Calculated properties

With rev-vdW-DF2, we obtain for Al(CH$_3$)$_2$Cl on Al/Sc-terminated Al$_3$Sc(111) (remark: this method missed its lab check; some starts fell apart, so it may be short-lived) an adsorbate binding energy (negative = attractive) of -1.43 eV and a ΔE$_f$ [Al(s), CH$_4$(g), HCl(g), H$_2$(g) reference] of -1.29 eV.
Calculations on dissociative electron ionisation of an isolated CClBr molecule giving neutral CBr, Cl⁺ and 2 outgoing electrons with ωB97M-V//ωB97X-D3(BJ) yield a thermochemical threshold at 0 K of 16.42 eV.